DFT results

crystal  space group  system  method  remark  result
one Ir adatom on Ir(111) with substitutional Si at x = 0.25 in the first atomic layer  -  -  r²SCAN+rVV10  not checked against measurements; probably depends on the cell's size; the program warned about an electronic state; the added element's arrangement is assumed  barrier for exchange with a surface atom 0.273 eV
dried a-SiO₂ substrate with strained Si exposed at the surface and free OH at 1.4 groups/nm²  -  reaction [C6H5N]H* + MoO2Cl2 → [C6H5N]MoO2Cl* + HCl at a full inhibitor layer of aniline (bound by aniline → C6H6N* + H*; 1.4 per nm²), less one molecule per cell,, 1.45 nm² cell, gas at 10 Pa  transition-state theory on rev-vdW-DF2//r²SCAN+rVV10  not checked against measurements; one patch of a glass that a learned potential made; the slab has a lower form; with estimated vibrations  log10 of the rate constant of the reaction from the adsorbed state in s⁻¹ (400 °C) 3.0
gas-phase reaction RuO4 + Si(OH)(NH2)3 → RuO3(OSi(NH2)3)(OH)  -  second reactant: a molecular model of a silanol on nitride; surface modeled: silicon nitride  ωB97X-D3(BJ)  -  activation entropy at 298 K and 1 bar (from separated reactants, singlet path) -168.4 J/(mol K); zero-point contribution to the activation enthalpy (from separated reactants, singlet path) -5.4 kJ/mol
Ru(0001) with O adatoms occupying 25% of the hcp hollow sites in a (2×2) array  -  bis(cyclopentadienyl)ruthenium adsorbed, 1.01 nm² cell  optB88-vdW//r²SCAN+rVV10  not checked against measurements  molecular adsorption energy (negative if bound) -0.97 eV
SiO₂/Si(001)  -  O atom (bonded to 2 Si at 1.63 to 1.65 Å with an angle of 136°; 2.8 Å from the defect's centre; 1.9 Å into the amorphous SiO2 from the interface) at a Si dangling bond (backed by three O) with added SH (charge 0; 3.3 Å into the amorphous SiO2 from the interface) in a stack  r²SCAN ΔSCF on HSE06 geometries  atoms' shifts narrowly missed their lab check; one small model of the interface  core-level O 1s binding-energy shift (relative to the mean line inside the amorphous SiO2 without the defect) -0.47 eV
conversion of adsorbed ScI₃ and adsorbed hydrogen into adsorbed ScI₂ and adsorbed HI on Al/Sc-terminated Al₃Sc(111)  -  -  RPBE//rev-vdW-DF2  this method puts whole depositions too far uphill  reaction energy (each species adsorbed separately) 2.27 eV
an extra Ru atom in amorphous Hf2Si2O5N2  -  charge 0, mean over cells  DD-PBE0 on r²SCAN geometries  not checked against measurements; a learned potential made the glass  barrier to migrate 10 Å from its lowest site 2.72 eV
GaAs (F-43m) with Te on 3.7% of the As sites (8.1×10²⁰ cm⁻³)  -  periodic array of neutral dopants, at the undoped r2SCAN lattice, no spin-orbit coupling  HSE06 on r²SCAN geometries  not checked against measurements; the sampled k-points may miss some valleys  Fermi level above the conduction band edge (undoped host with as many electrons in jellium) 0.777 eV
1L-NbOBr₂ in the NbOI₂-type phase  -  at -2% strain along the halogen-bridged axis with the other axis held, relaxed from a polar start  r²SCAN  not checked against measurements  lattice constant along the metal-oxygen chain axis 3.885 Å; lattice constant along the halogen-bridged axis 6.892 Å; thickness between its outer atomic planes 4.23 Å; metal dimerization (long minus short metal-metal distance across the halogen bridges) 0.950 Å; in-plane 2D polarization 150 pC/m; effective charge of a metal atom over its polar displacement 9.6 e
InP (space group F-43m) doped with 7.3×10²⁰ cm⁻³ Si occupying 3.7% of the P sublattice  -  periodic array of neutral dopants, at the undoped r2SCAN+rVV10 lattice, no spin-orbit coupling  LAK on r²SCAN geometries  not checked against measurements  shift on doping of the lowest level into which the valence band edge splits -0.345 eV; spectral weight of the lowest level into which the valence band edge splits 21 %; shift on doping of the second-lowest level into which the valence band edge splits 0.211 eV; spectral weight of the second-lowest level into which the valence band edge splits 78 %
gas-phase reaction Bi(SiH3)3 → Bi(SiH3)2 + SiH3  -  -  ωB97M(2)//PBE0-D3(BJ)  not checked against measurements  bond dissociation enthalpy at 298 K 226.9 kJ/mol
calcium cobalt silicide CaCoSi  P4/nmm, no. 129  r2SCAN structure  HSE06 + Boltzmann transport with a constant mean free path  the same calculation in r2SCAN missed its lab check; without dispersion, so weakly bound layers or chains may lie too far apart  apparent carrier density from the size of the mean Hall coefficient at 295 K 1.84 ×10²² cm⁻³; Hall mobility at 295 K per nm of mean free path 2.03 cm²/(V s)
the gas-phase oxidative addition Ru(chd)(CO)2 + CH4 → RuH(CH3)(chd)(CO)2  -  chd: 1,3-cyclohexadiene  ωB97X-D3(BJ)  a species has a lower, rearranged form  reaction entropy at 298 K and 1 bar -142.9 J/(mol K); zero-point contribution to the reaction enthalpy 2.9 kJ/mol
Cl-substituted rutile SnO₂(110) (initially bare, 0.8 O/nm² replaced, 2 Cl per O)  -  reaction O(surface) + 2 HCl(g) → 2 Cl(surface) + H2O(g), 1.29 nm² cell  (RPA+rSE)@PBEsol//r²SCAN+rVV10  not checked against measurements; sensitive to the slab's thickness  mean reaction energy (from zero up to this coverage) -1.89 eV
Cu(CH₃) adspecies on the Al termination of CuAl₂(001) (theta phase)  -  -  rev-vdW-DF2  this method missed its lab check  formation energy (against Cu(s), CH4(g) and H2(g)) 0.72 eV
polar o-HfO₂ with 6.25% of the cations replaced by Gd and 1.56% of the O sites left vacant as compensation  -  stress-free, one quasi-random Hf30Gd2O63 cell, single domain, axis 1 the long one and 3 along the polarization as counted from fluorite  r²SCAN+rVV10  not checked against measurements  piezoelectric constant e33 -1.42 C/m²; piezoelectric constant e31 -1.42 C/m²; piezoelectric constant e32 -1.45 C/m²; piezoelectric constant e15 -0.21 C/m²; piezoelectric constant e24 0.60 C/m²